Calculated properties

r2SCAN+D3(BJ)-ATM predicts that LiH4PCO3 (#14) (remark: doubtful) has an orientationally averaged effective hole mass (harmonic average) of 4.118 m_0.